Calculated properties

r²SCAN run on MgCaLiSiN3 in C2/m, (110)-oriented surface, outermost layer N, subsurface LiCa finished: outward relaxation of surface N atoms relative to the slab center = -0.12 Å